Computed values

Q: What does LDA give for a 2D slab of Ga6TeSe3S2 (Cm) (thickness of 2 layers) (remark: doubtful)?
A: The electron affinity is 4.4 eV.

Q: What does LDA give for the (110) surface of RuCuAl2 (P4/mmm) (10.7 Å film) (remark: doubtful)?
A: The density of states at the Fermi level is 0.355 states/eV per atom.

Q: What does r2SCAN give for Sb at the Sn position (next to 4 Si) in Sn2Ge3Si7 (P3m1) (substitution level 1/6)?
A: The lattice constant a is 3.999 Å, the lattice constant c is 19.87 Å, the mean distance from the doped site to its 4 nearest neighbours is 2.576 Å and the change in volume per atom is 0.026 %.

Q: What does PET-OMAD-S (machine-learned potential) give for ZrSnSe4 (C2/m) (remark: doubtful: it includes the strain energy of another functional's geometry)?
A: The formation energy is -0.8 eV/atom.

Task: estimate the RPBE result for the (10-11) surface of hcp Rh (P6_3/mmc) (10.3 Å thick film) (remark: doubtful: it includes the strain energy of another functional's geometry).
Answer: surface energy 1.8 J/m2

Q: What does PBE give for the (110) surface of zircon-type BNbO4 (8.7 Å thick film)?
A: The electron affinity is 5.0 eV.

Q: What does PET-MAD-S 1.6+D3(BJ) (machine-learned potential) give for Cs7RbPb2Cl12 (R32)?
A: The bulk modulus is 16 GPa.

Task: estimate the PET-MAD-S 1.6+D3(BJ) (machine-learned potential) result for Ga3Se2S (Cm) (remark: without LO-TO splitting).
Answer: highest zone-center phonon frequency 347 cm-1

Q: What does r2SCAN give for CrSeTe (P3m1)?
A: The net magnetic moment is 0.8 μB/atom.

Task: estimate the LDA result for Hf2TiSnS4Se4 (Cm).
Answer: volume 22 Å³/atom

Task: estimate the WC+SOC result for Ru (Fm-3m).
Answer: density of states within about 0.2 eV of the Fermi level 1.046 states/eV per atom and mean Fermi velocity 6.883 10⁵ m/s

Task: estimate the PBE result for the (010) surface of SnSiO4 (Cmmm) (6.5 Å film).
Answer: mean distance to the nearest neighbour 1.862 Å, distance between the film's outermost nuclei 5.843 Å and shortest distance between two atoms 1.744 Å

Task: estimate the r2SCAN result for the (010) surface of TiMoPt2Ni2 (Cm) (5.5 Å film) (remark: doubtful: it includes the strain energy of another functional's geometry).
Answer: surface energy 2.3 J/m2

Q: What does PBEsol give for the (100) surface of ordered GaAs0.2Sb0.8 (I-4) (19.0 Å thick film)?
A: The ionization energy is 4.7 eV.

Q: What does PET-OMat-S (machine-learned potential) give for a neutral interstitial B atom in tetragonal WSi2 (I4/mmm) (W-rich limit, 27-atom supercell)?
A: The formation energy is 2.5 eV.

Q: What does PBEsol give for the (100) surface of ordered NiGe0.5Si0.5 (Pmn2_1) (8.4 Å thick film)?
A: The surface energy is 1.9 J/m2.

Task: estimate the PBEsol result for a neutral vacancy on the Zr sublattice in ordered Zr0.75Ti0.25C (Pm-3m) (supercell of 32 atoms).
Answer: density of states within about 0.4 eV of the Fermi level 0.261 states/eV per atom

Task: estimate the r2SCAN result for a neutral interstitial He atom in Ge5C (P3m1) (C-rich limit, 24-atom supercell).
Answer: formation energy 0.9 eV

Task: estimate the PBEsol result for CoNiSi4 (P4/mmm).
Answer: lattice constant a 3.772 Å and lattice constant c 5.334 Å

Experimentally, bulk AlN (P63mc) has a band gap of 6.0 eV (direct).
Task: estimate the PBE0@PBE result for the (10-10) surface of AlN (10.8 Å thick film).
Answer: computed band gap 4.7 eV

Q: What does LDA give for the (11-20) surface of VMoN2 (P-6m2) (4.2 Å thick film)?
A: The computed band gap is 0.0 eV.

Task: estimate the LDA result for a neutral Sb vacancy in half-Heusler YPdSb (F-43m) (24-atom cell, from the pure elements) (remark: doubtful: it includes the strain energy of another functional's geometry).
Answer: formation energy 4.5 eV

Task: estimate the PBEsol result for the (100) surface of YNi2Si2 (I4/mmm) (5.9 Å thick film).
Answer: mean distance to the nearest neighbour 2.366 Å, distance between the film's outermost nuclei 4.155 Å and shortest distance between two atoms 2.188 Å

Task: estimate the PBEsol result for RbLaMg2O4 (P4/mmm).
Answer: lattice constant a 4.046 Å, lattice constant c 7.443 Å, density 4.592 g/cm³, mean distance to the nearest neighbour 2.212 Å and mean distance from Rb to its 8 nearest neighbours 2.999 Å